First-principles data

[transition-state theory on rev-vdW-DF2//r2SCAN+rVV10 (no better than guessing on published processes)] Cu2O(100) model of Cu native oxide with 5.6 bridging OH nm⁻² compared with amorphous SiO2 with 4.1 OH nm⁻², initial uptake of MoCl5 after the inhibitor bis(dimethylamino)dimethylsilane (100 Pa; a full layer wherever it stays), precursor pressure of 10 Pa (remark: this method missed its lab check on sticking probabilities; first steps on ideal surfaces, not a film's selectivity; one patch of a glass that a learned potential made; the slab has a lower form; this approach missed its lab check on selectivity; uptake on oxidised Cu may be too high): log10 of the uptake rate on oxidised Cu over that on SiO2 (250 °C) = 9.2